Simulation summary

B1 lithium bromide, (311) slab
functional: r²SCAN+rVV10
E_surf: 0.37 J/m²

Sc₄TaC₄ in C2/m, monoclinic, (131) slab
functional: DFT (r2SCAN)
E_surf: 1.70 J/m²

Pd₂GaSn₃ in R-3m, rhombohedral, (10-17) slab
functional: DFT (r2SCAN)
E_surf: 0.64 J/m²

CsScPt₃ in P-3m1, trigonal, (0001) slab
functional: r²SCAN+rVV10
E_surf: 0.07 J/m²

LiFeIr2 in Fm-3m, (210) surface
functional: DFT (r2SCAN)
E_surf: 2.38 J/m²

YZrRe₃Os in P6₃mc, hexagonal, (11-23) slab
functional: DFT (r2SCAN)
E_surf: 2.77 J/m²

Zr2Se3 in C2/m, (10-1) surface
functional: DFT (r2SCAN)
E_surf: 0.48 J/m²

Th₃Tl₅ in Cmcm, orthorhombic, (001) slab
functional: r²SCAN+rVV10
E_surf: 1.23 J/m²

eulytine (bismuth orthosilicate), (211) slab
functional: DFT (r2SCAN)
E_surf: 0.97 J/m²

In7Ga24SbO48 in P1, (11-1) surface
functional: DFT (r2SCAN)
E_surf: 0.55 J/m²

Lu2WO6 in P2/c, (11-1) surface
functional: DFT (r2SCAN)
E_surf: 1.20 J/m²

CrSi2N4 in R3m, (11-20) surface
functional: DFT (r2SCAN)
E_surf: 2.95 J/m²

Ra₃Pb₆Te₂Se₇ in P-31m, trigonal, (2-1-11) slab
functional: r²SCAN+rVV10
E_surf: 0.43 J/m²

W₃Al in P4/mmm, tetragonal, (102) slab
functional: DFT (r2SCAN)
E_surf: 2.73 J/m²

Ca15Mg6Sb4As2S12 in C2/m, (001) surface
functional: r²SCAN+rVV10
E_surf: 0.72 J/m²

LiCu2PSe4 in I-4, (100) surface
functional: r²SCAN+rVV10
E_surf: 0.51 J/m²

yttrium dioxycarbonate in Cmcm, orthorhombic, (110) slab
functional: DFT (r2SCAN)
E_surf: 0.66 J/m²

PbLa7GaAl7O24 in R3, (01-12) surface
functional: DFT (r2SCAN)
remark: may be polar
E_surf: 1.61 J/m²

ZrZnGa2 in P4/mmm, (111) surface
functional: DFT (r2SCAN)
E_surf: 1.30 J/m²

Ge₃Te₄ in R-3m, rhombohedral, (0001) slab
functional: r²SCAN+rVV10
E_surf: 0.19 J/m²

NiIn₁₄Ge₆S₂₈ in P-1, triclinic, (010) slab
functional: DFT (r2SCAN)
E_surf: 0.30 J/m²

MgHg₂CdTe₄ in I-42m, tetragonal, (102) slab
functional: r²SCAN+rVV10
E_surf: 0.34 J/m²

Th2GeC in R-3m, (11-23) surface
functional: r²SCAN+rVV10
E_surf: 1.30 J/m²

Ta₃MoNi₂ in Fmm2, orthorhombic, (021) slab, ISPIN = 1
functional: DFT (r2SCAN)
E_surf: 3.07 J/m²